Computed values

derived from the RPA on formation and cohesion (on PBEsol's orbitals) run on B2 LaTl finished: compound E_f per Tl atom (RPA) = -0.93 eV
r2SCAN+D4 run on 2H-NbS2 (remark: the magnetic order is undecided) finished: magnetic moment per atom = 0.26 μB/atom
r2SCAN+U run on orthorhombic calcium iron aluminum oxide (Ca2FeAlO5) (Ima2) finished: formation energy per atom = -2.92 eV per atom; vs experimental value: formation enthalpy -5080 kJ/mol for Ca4Al2Fe2O10 (298 K)
GW (G0W0 from r2SCAN) run on rhombohedral rubidium silver carbide (Rb3AgC4) (R-3m), start: r²SCAN finished: calculated band gap = 4.90 eV